{"formula": "α-cristobalite SiO2(101) surface with 4.9 single silanols/nm²", "case": "etch step (*O)3Si(CF3) + HCl(g) → (*O)2SiCl(CF3) + *OH (HCl breaking the Si-O back bond), supercell cross-section 1.63 nm²", "xc": "r2SCAN+rVV10", "length of the new Si-Cl bond in the product [Å]": 2.06, "length of the new O-H bond in the product [Å]": 0.97}
{"formula": "amorphous InGaZnO4 (a-InGaZnO4)", "case": "O atom (bonded to 1 In, 1 Ga and 1 Zn at 1.84 to 2.05 Å), defect-free, melt-quenched sample 3", "xc": "LAK on r2SCAN geometries", "remark": "such values missed their lab check; a learned potential made the glass", "quadrupole coupling C_Q of ¹⁷O [MHz]": 4.91}